Simulation summary

Compound & System & Theory & Remark & Stable charge state at the VBM of 4H-SiC [e] & Thermodynamically stable charge state with the Fermi level at the 4H-SiC CBM [e] \\
\hline
C_Si–H complex near the SiO2/4H-SiC(11-20) interface & distance 2.3 Å from interface 1 into 4H-SiC & HSE06 & one site in one model; shallow levels aren't counted; its depth differs with its charge & 1 & -1 \\